compound	case	functional	remark	spin magnetic moment in the -2 charge state [Bohr magnetons]
monoclinic HfO2	Sr–Ca defect pair (Sr_Hf–Ca_Hf)	HSE06	the host may rearrange around Ca_Hf–Sr_Hf(-2)	0